{"formula": "La₁₁Co₄Ge₆", "sg": "C2/m", "xc": "DFT-r2SCAN", "Ge 4s orbital occupancy per atom": 1.4, "germanium 4s band centre (filled states only, Fermi level at zero) [eV]": -7.81, "Ge 4p orbital occupancy per atom": 3.1, "germanium 4p band centre (filled states only, Fermi level at zero) [eV]": -1.60}